First-principles data

Task: estimate the r2SCAN result for orthorhombic NbO4Ta [Pmmm] (uniaxial [010] strain of +2.4%).
Answer: a-axis lattice constant 2.853 Å, length of lattice vector b 7.171 Å, cell parameter along the c axis 7.013 Å, mass density 7.821 g/cc, nearest-neighbor distance averaged over all atoms 2.022 Å and minimum distance from Ta to its nearest neighbors 1.978 Å

Task: estimate the PBE result for orthorhombic VWZr [Imma].
Answer: a-axis lattice constant 5.310 Å, length of lattice vector b 5.325 Å, cell parameter along the c axis 7.479 Å, mass density 10.24 g/cc and nearest-neighbor distance averaged over all atoms 2.802 Å

Q: What does PBEsol give for rock-salt barium selenide [Fm-3m]?
A: The a-axis lattice constant is 6.579 Å, the mass density is 5.045 g/cc and the nearest-neighbor distance averaged over all atoms is 3.290 Å.
As measured, it has a = 6.6 Å and a density of 5.02 g/cm³ (B1).

Task: estimate the PBE+D3(BJ) result for hexagonal MoS4Zr [P-6m2].
Answer: a-axis lattice constant 3.336 Å, cell parameter along the c axis 12.02 Å, mass density 4.520 g/cc and nearest-neighbor distance averaged over all atoms 2.484 Å

Q: What does PBE give for tetragonal CLLC [P4/mmm]?
A: The a-axis lattice constant is 7.587 Å, the cell parameter along the c axis is 5.631 Å, the mass density is 3.199 g/cc, the nearest-neighbor distance averaged over all atoms is 2.910 Å, the minimum distance from Cs to its nearest neighbors is 3.794 Å and the maximum distance from Cs to its first-shell neighbors is 3.889 Å.
Experimentally, Cs2LiLaCl6 (elpasolite, Fm-3m) has a density of 3.3 g/cm³ (single crystal, Ce-doped).

Task: estimate the PBE result for rhombohedral NbTi [R-3m] (under 10 GPa pressure).
Answer: a-axis lattice constant 2.884 Å, cell parameter along the c axis 14.03 Å, mass density 6.938 g/cc, nearest-neighbor distance averaged over all atoms 2.871 Å, minimum distance from Ti to its nearest neighbors 2.871 Å and maximum distance from Ti to its first-shell neighbors 2.884 Å

Task: estimate the r2SCAN result for orthorhombic Si8Ta3Ti [C222] (uniaxial [010] strain of +1.2%).
Answer: a-axis lattice constant 8.339 Å, length of lattice vector b 8.721 Å, cell parameter along the c axis 4.760 Å, mass density 7.823 g/cc, nearest-neighbor distance averaged over all atoms 2.548 Å and minimum distance from Si to its nearest neighbors 2.491 Å

Q: What does PBEsol give for a nanosheet of chromium triiodide?
A: The a-axis lattice constant is 6.815 Å, the nearest-neighbor distance averaged over all atoms is 2.689 Å, the out-of-plane distance between the outermost atoms is 3.083 Å, the minimum distance from Cr to its nearest neighbors is 2.689 Å and the maximum distance from Cr to its first-shell neighbors is 2.689 Å.